DFT results

the Ru-doped Σ3 (112)[1-10] symmetric tilt grain boundary of fcc Ir (substituting for Ir, 5.52 solute atoms per nm²) was studied in DFT-r2SCAN (remark: the solute's site lies off the boundary plane), where its minimum Ru–Ir separation equals 2.64 Å, its minimum Ru–Ru separation equals 2.72 Å, its net atomic charge of the Ru solute from Bader analysis equals 0.33 e and its change in grain boundary normal expansion with respect to the clean boundary equals -0.03 Å.